Calculated properties

| crystal | system | functional | remark | result |
|---|---|---|---|---|
| *CCN → *C2 + *N on the Ni/Si-terminated NiSi(111) facet | - | rev-vdW-DF2 | not checked against measurements | reaction energy at infinite separation of the adsorbed species 0.30 eV |
| clean (110) surface of GaSb | reaction Sn (adatom) + Ga (top layer) → Sn (top layer) + Ga (adatom) (an adatom's exchange into the top layer), slab model with a 1.58 nm² lateral cell | r2SCAN+rVV10 | not checked against measurements | reaction energy (negative = exothermic) -0.10 eV |
| CH₂CH(a) → C₂H₂(a) + H(a) on the Cu(111) facet | - | optB88-vdW//rev-vdW-DF2 | not checked against measurements | reaction energy at infinite separation of the adsorbed species 0.13 eV |
| reaction (MeCp)* → cyclo[C(CH2)CHCHCHCH]* + H* on Ir(111) | - | optB88-vdW//rev-vdW-DF2 | not checked against measurements | reaction energy at infinite separation of the adsorbed species -0.43 eV |
| CH₃CH(CH₃)NC(CH₂)NCH(CH₃)CH₃* → CH₃CH(CH₃)NCCH₂* + CH₃CH(CH₃)N* on Si-terminated CoSi₂(111) | - | RPBE//rev-vdW-DF2 | not checked against measurements | reaction energy at infinite separation of the adsorbed species -0.47 eV |
| the reaction CH3NH2* → CH3* + NH2* on Si-terminated IrSi(011) (axes b < a < c) | - | RPBE//rev-vdW-DF2 | not checked against measurements | reaction energy at infinite separation of the adsorbed species -0.75 eV |
| the reaction AlHCl2* → AlCl2* + H* on Ru(0001) | - | rev-vdW-DF2 | this method puts whole depositions too far uphill | reaction energy at infinite separation of the adsorbed species 0.03 eV |
| the reaction SiHF3* → SiF3* + H* on Si-terminated Mo5Si3(110) | - | rev-vdW-DF2 | not checked against measurements | reaction energy at infinite separation of the adsorbed species -1.08 eV |
| densified a-SiO₂ | reaction Si-O + HF → Si-F + H-O of one molecule with one Si-O bond, search over bonds of this kind, lowest result | PBE0-D3(BJ) on r2SCAN+rVV10 geometries | the same calculation in r2SCAN+rVV10 missed its lab check on reaction energies; the glass is a bond-switching model | reaction energy ΔE referenced to the isolated molecule and the bare glass, negative if favorable -1.13 eV |
| amorphous organosilicate dielectric (SiCOH) averaging 0.67 methyl groups per silicon atom (simulated as Si₂₇C₁₈O₄₅H₅₄) | reaction Si-O + HCl → Si-Cl + H-O of one molecule with one Si-O bond, for one 1.65 Å Si–O bond selected for low transition-state energy, attacked Si coordinated by 3 O and 1 C, leaving O by 2 Si, Si–O–Si angle 127° | rev-vdW-DF2 on r2SCAN+rVV10 geometries | the same calculation in r2SCAN+rVV10 missed its lab check on reaction energies; the glass is a bond-switching model | reaction energy ΔE referenced to the isolated molecule and the bare glass, negative if favorable 0.08 eV |
| Si(100)(2×1)-H, one H atop each dimer atom | etch step F2(g) → F (on a further Si and a further Si) + F (on the site's own Si), with the surface's Si-Si parted (the first reaction of F2 near the Si-Si dimer bond of (*Si)2(*SiH)SiH), periodic surface cell, 1.18 nm² in area | r2SCAN+rVV10 | not checked against measurements | energy change from the separated reactants to the product -5.95 eV |
| breakdown of CH₃C already adsorbed on molybdenum (321) into CH₃* and adsorbed C | - | optB88-vdW//rev-vdW-DF2 | not checked against measurements | reaction energy at infinite separation of the adsorbed species -0.27 eV |
| the reaction BCl3* → BCl2* + Cl* on W(110) | - | r2SCAN+rVV10//rev-vdW-DF2 | not checked against measurements | reaction energy at infinite separation of the adsorbed species -1.05 eV |
| a-Al₂O₃ with an OH site density of 7.2 sites/nm² | reaction O-[C4H12NSi]* + Mo(NtBu)2(NMe2)2 → O-Mo(NtBu)2(NMe2)* + [C4H12NSi]NMe2 (Mo(NtBu)2(NMe2)2 = bis(tert-butylimido)bis(dimethylamido)molybdenum) at a full inhibitor layer of bis(dimethylamino)dimethylsilane (bound by SiMe2(NMe2)2 + H* → SiC4H12N* + C2H7N; 1.8 per nm²), 1.11 nm² of surface per supercell | rev-vdW-DF2//r2SCAN+rVV10 | not checked against measurements; one patch of a glass that a learned potential made; the separated products may be too high; the slab has a lower form | overall reaction energy, separated reactants to separated products 0.42 eV |
| surface reaction C₂H₄(ads) + O(ads) → CH₂CH(ads) + OH(ads) on Rh(211) | - | rev-vdW-DF2 | not checked against measurements | reaction energy at infinite separation of the adsorbed species -0.12 eV |
| SiH₂OC(CH₃)(CHC(CH₃)(O))* → acac* + SiH₂* on Co/Si-terminated CoSi(100) | acac: acetylacetonate | optB88-vdW//rev-vdW-DF2 | not checked against measurements | reaction energy at infinite separation of the adsorbed species 0.65 eV |
| Si0.5Ge0.5(100)-(2×1), with one F on each dimer atom | etch step (*Ge)2(*SiF)GeF + H(g) → (*Ge)2GeHF + *SiF• (H• breaking the Ge-Si dimer bond, from the Ge side), 1.22 nm² cell | rev-vdW-DF2//r2SCAN+rVV10 | not checked against measurements; one random arrangement of the alloy | energy change from the separated reactants to the product -1.40 eV; energy change of reaction from isolated reactants to product, best site found -1.48 eV |
| the reaction Co(Me-amd)* → Co(CH3NC(CH3)NCH2)* + H* on Co(0001) | Me-amd: N,N'-dimethylacetamidinate | r2SCAN+rVV10//rev-vdW-DF2 | this method puts whole depositions too far uphill | reaction energy at infinite separation of the adsorbed species -0.39 eV |
| a-Ta₂O₅ with an OH site density of 4.7 sites/nm² | reaction Ru(EtCp)2 → Ru(EtCp)* + EtCp* (Ru(EtCp)2 = bis(ethylcyclopentadienyl)ruthenium), 1.27 nm² of surface per supercell | ωB97M-V//r2SCAN+rVV10 | not checked against measurements; one patch of a glass that a learned potential made; the slab has a lower form | reaction energy from the separated reactants to the adsorbed products 1.19 eV |
| surface reaction Mo(OH)Cl₄* + H* → MoCl₄* + H₂O* on the Si-terminated (112) surface of tetragonal MoSi₂ | - | optB88-vdW//rev-vdW-DF2 | this method puts whole depositions too far uphill | reaction energy at infinite separation of the adsorbed species 1.20 eV |
| SiHBr₃(ads) → SiHBr₂(ads) + Br(ads) on Si-terminated Mo₃Si(110) | - | optB88-vdW//rev-vdW-DF2 | not checked against measurements | reaction energy at infinite separation of the adsorbed species -1.34 eV |
| reaction Ti(C₂H₅)F₃* → TiF₃* + C₂H₅* on Al-terminated γ-TiAl(110) | - | optB88-vdW//rev-vdW-DF2 | this method puts whole depositions too far uphill | reaction energy at infinite separation of the adsorbed species 0.63 eV |
| the reaction Al(CH3CH(CH2)CH3)2(Cp)* → Al(CH3CH(CH2)CH3)(Cp)* + CH3CH(CH2)CH3* on Al/Ni-terminated NiAl(110) | - | rev-vdW-DF2 | this method puts whole depositions too far uphill | reaction energy at infinite separation of the adsorbed species -0.20 eV |
| the reaction CH3CH2CH2C* → CH3CH2CHC* + H* on N/Ti-terminated TiN(100) | - | RPBE//rev-vdW-DF2 | not checked against measurements | reaction energy at infinite separation of the adsorbed species 0.50 eV |